DFT results

PBEsol run on TaNbO5 (space group P21/m), -3% biaxial strain in the (001) plane finished: strain energy = 30.49 meV atom⁻¹, direction-averaged in-plane stress σip (positive for tension) = -12.35 GPa
GFN1-xTB (tight binding) run on Ge3Si5 (space group P3m1), -1.5% biaxial strain in the (0001) plane, other dimensions held finished: strain energy = 6.541 meV atom⁻¹, direction-averaged in-plane stress σip (positive for tension) = -3.163 GPa
rigid-ion Morse (force field) run on cubic BZO (space group No. 221), biaxial ε∥ = +4.5%, (001) plane finished: strain energy = 65.70 meV atom⁻¹, direction-averaged in-plane stress σip (positive for tension) = 14.06 GPa
PBE run on Ca2SeTe (space group No. 166), -3% (10-10) biaxial strain, out-of-plane dimension fixed finished: strain energy = 18.44 meV atom⁻¹, direction-averaged in-plane stress σip (positive for tension) = -3.509 GPa
PBE run on BaSrTi2O6 (space group I4mm), -2.4% biaxial strain in the (001) plane finished: strain energy = 12.16 meV atom⁻¹, direction-averaged in-plane stress σip (positive for tension) = -5.889 GPa
PET-OMat-S (machine-learned potential) run on MoFeGa2Ge2 (space group P-4m2), +0.8% uniaxial strain along [100] finished: strain energy = 0.200 meV atom⁻¹, applied uniaxial stress (σ > 0 for tension) = 0.444 GPa
PET-OMat-S+D3(BJ) (machine-learned potential) run on ScLuAl2O6 (space group No. 164), applied [0001]–[1-100] shear of +0.75% finished: strain energy = 0.269 meV atom⁻¹, tangential stress = 1.044 GPa
PET-OMat-S (machine-learned potential) run on Ba2OS (space group R-3m), +2% biaxial strain in the (0001) plane finished: strain energy = 6.043 meV atom⁻¹, direction-averaged in-plane stress σip (positive for tension) = 1.740 GPa
PBEsol run on TaNb3O8 (space group No. 65), applied [010]–[100] shear of +5.4% finished: strain energy = 4.613 meV atom⁻¹, tangential stress = 2.378 GPa
PBE run on In10GaSn (space group C2), +2.4% biaxial strain in the (001) plane, other dimensions held (remark: doubtful) finished: strain energy = 7.270 meV atom⁻¹
WC run on HfZrTiSe6, isolated sheet, in-plane strain: -0.75%, biaxial finished: strain energy = 1.728 meV atom⁻¹, mean in-plane stress (σxx + σyy)/2 (negative in compression) = -0.481 N/m
LDA run on rock-salt lead(II) selenide, +1.6% (110) biaxial strain, out-of-plane dimension fixed finished: strain energy = 5.575 meV atom⁻¹, direction-averaged in-plane stress σip (positive for tension) = 2.032 GPa
SevenNet-0 (machine-learned potential) run on cubic cesium lead trichloride (space group No. 221), +1.6% (001) biaxial strain, out-of-plane dimension fixed finished: strain energy = 3.594 meV atom⁻¹, direction-averaged in-plane stress σip (positive for tension) = 0.880 GPa
EAM (force field) run on CoAu2Cu (space group No. 12), applied [100]–[010] shear of +4.5% finished: strain energy = 2.870 meV atom⁻¹, tangential stress = 1.419 GPa
PET-MAD-S 1.6 (machine-learned potential) run on Mo5Ge3 (space group No. 140), biaxial ε∥ = -0.8%, (001) plane finished: strain energy = 2.525 meV atom⁻¹, direction-averaged in-plane stress σip (positive for tension) = -3.398 GPa
PET-OMAD-S+D3(BJ) (machine-learned potential) run on BaPbSn2O6 (space group No. 38), biaxial ε∥ = +1%, (001) plane finished: strain energy = 2.503 meV atom⁻¹, direction-averaged in-plane stress σip (positive for tension) = 2.882 GPa